| Formula | Space group | Method | Result |
|---|---|---|---|
| C10H12N2O5 | P2_1 | r²SCAN+rVV10 | electrons per atom (filled shells, N 2p) 3.5; band centre from the valence band top (filled shells, N 2p) -5.65 eV |
| La-Ag compound La7Ag3 | P6_3mc | DFT (r2SCAN) | volume 32.9 Å³/atom |
| Ir-In-Ga compound Ir3InGa2 | P4/mmm | DFT (r2SCAN) | resistivity times mean free path along worst axis 15.8 ×10⁻¹⁶ Ω m² |
| Mo-Ni-Rh compound MoNi3Rh3 | P6_3/m | DFT (r2SCAN) | volume 12.7 Å³/atom |
| barium calcium palladium oxide Ba2CaPdO6 | Fm-3m | DFT (r2SCAN) | absorption of a small sphere in water (400 to 700 nm) 2.2 μm²/μm³; absorption of a small sphere in water (700 to 1350 nm) 18 μm²/μm³ |
| FeV5(PO4)6 | P1 | r²SCAN+U shifted to the HSE06 gap | refractive index at long wavelengths 1.83; electronic permittivity 3.36; refractive index at 589 nm 1.43; birefringence at long wavelengths 0.094; birefringence at 589 nm 1.248; onset of direct absorption at 1 per μm 2.00 eV |
| FeCr2SeS3 | Cm | DFT (r2SCAN) | site moments (Fe) -3.34 μB; site moments (Se) -0.13 μB |
| La2Ti2SiO9 | C2/m | hybrid DFT (HSE06) | calculated least direct gap 4.27 eV; calculated band gap with spin-orbit coupling 4.24 eV |
| perovskite YRuO3 | - | r²SCAN shifted to the HSE06 gap | calculated onset above band gap 0.04 eV; onset of direct absorption at 10 per μm 1.96 eV; direct absorption at 589 nm 42 per μm; efficiency of an ideal solar cell 0.5 μm thick by direct absorption 25.4 % |
| silver magnesium fluoride AgMgF6 | P-31c | DFT (r2SCAN) | electron density of states mass 17 m_e; effective density of conduction states at 300 K 1.8e+21 per cm³; distance to the next conduction band of its spin 0.30 eV; hole mass 26 m_e; hole density of states mass 15 m_e; effective density of valence states at 300 K 1.5e+21 per cm³ |
| CsFePaO5 | C2/c | r²SCAN+U shifted to the HSE06 gap | refractive index at long wavelengths 2.24; electronic permittivity 5.00; refractive index at 589 nm 2.69; birefringence at long wavelengths 0.375; birefringence at 589 nm 1.163; onset of direct absorption at 1 per μm 1.71 eV |
| MnTi(PO4)2 | P21/m | r²SCAN+U | mean Bader charge (Mn) 1.63 e; mean Bader charge (Ti) 2.44 e; mean Bader charge (P) 3.88 e; mean Bader charge (O) -1.48 e |